Computed values

crystal & symmetry & case & method & remark & spin-up minus spin-down p occupation in the atom's PAW sphere [electrons] \\
\hline
HfZrO4 (HZO) & Pc, no. 7 & complex formed by hafnium-site magnesium and an oxygen-site vacancy, polar orthorhombic phase, Hf and Zr in alternate (001) planes, charge -1, spin 1/2, on the O site with 2 Hf and 1 Zr at a mean 2.11 Å, about C1 symmetry, nucleus: O with 2 Hf at 2.09 to 2.33 Å and 2 Zr at 2.16 to 2.23 Å, 2.23 Å from the atom with the most spin & HSE06 hybrid DFT & - & 0.015 \\
MgO & Fm-3m & S on O's site, charge +3, spin 1/2, about C1 symmetry, nucleus: O with 6 Mg at 2.12 to 2.28 Å, 2.51 Å from the atom with the most spin & HSE06 hybrid DFT & this charge is never the stable one & 0.311 \\
sinoite (disilicon dinitride oxide) & - & silicon-site manganese, charge -1, spin 2, about C1 symmetry, nucleus: O with 1 Si at 1.60 Å and 1 Mn at 1.81 Å, 1.81 Å from the atom with the most spin & HSE06 hybrid DFT & - & 0.038 \\
HfO2 (hafnium oxide) & Pca2_1, no. 29 & complex formed by hafnium-site silicon and hafnium-site yttrium, charge 0, spin 1/2, about C1 symmetry, nucleus: O with 1 Si at 1.71 Å and 3 Hf at 2.28 to 2.72 Å, 2.53 Å from the atom with the most spin & HSE06 hybrid DFT & a lower, rearranged state exists; the electron may be partly the host's own & 0.023 \\
wurtzite aluminum nitride & - & complex formed by aluminum-site hafnium and aluminum-site scandium, charge -1, spin 1, about Cs symmetry, nucleus: N with 2 Al at 1.80 Å, 1 Hf at 2.05 Å and 1 Sc at 2.15 Å, 2.05 Å from the atom with the most spin & HSE06 hybrid DFT & - & 0.008 \\
α-alumina & R-3c, no. 167 & complex formed by aluminum-site zinc and an aluminum-site vacancy, charge -1, spin 3/2, about C1 symmetry, nucleus: O with 4 Al at 1.86 to 2.07 Å, 2.28 Å from the atom with the most spin & HSE06 hybrid DFT & the ground state is unsure & 0.124 \\
cubic yttrium oxide & - & yttrium-site zirconium, charge 0, spin 1/2, on the Y site with 6 O at a mean 2.28 Å, about C3 symmetry, nucleus: O with 1 Zr at 2.17 Å and 3 Y at 2.26 to 2.32 Å, 2.17 Å from the atom with the most spin, mean of 3 alike & HSE06 hybrid DFT & - & 0.010 \\
antiferrodistortive strontium titanate & - & titanium-site platinum, charge -1, spin 1/2, about C1 symmetry, nucleus: O with 1 Ti at 1.79 Å, 1 Pt at 2.17 Å and 3 Sr at 2.54 to 2.77 Å, 2.17 Å from the atom with the most spin & HSE06 hybrid DFT & some of the distortion may be the host's own & 0.085 \\
α-quartz germanium dioxide & - & complex formed by germanium-site aluminum and germanium-site yttrium, charge -1, spin 1/2, about C1 symmetry, nucleus: O with 1 Al at 1.81 Å and 1 Y at 2.22 Å, with the most spin & HSE06 hybrid DFT & - & 0.694 \\
wurtzite gallium nitride & - & gallium-site platinum, charge +1, spin 1, about Cs symmetry, nucleus: N with 3 Ga at 1.95 to 1.96 Å and 1 Pt at 2.11 Å, 2.11 Å from the atom with the most spin & HSE06 hybrid DFT & the ground state is unsure & 0.224 \\
hexagonal La2O3 & P-3m1 & Y on La's site next to interstitial H, charge 0, spin 1/2, about Cs symmetry, nucleus: O with 1 Y at 2.24 Å, 3 La at 2.38 to 2.46 Å and 1 H at 2.56 Å, 2.56 Å from the atom with the most spin & HSE06 hybrid DFT & this charge is never the stable one & 0.034 \\
zircon-type hafnium silicate & - & hafnium-site cobalt, charge +1, spin 3, about C1 symmetry, nucleus: O with 1 Si at 1.67 Å and 1 Hf at 2.15 Å, 2.86 Å from the atom with the most spin & HSE06 hybrid DFT & a lower, rearranged state exists; the ground state is unsure & 0.610 \\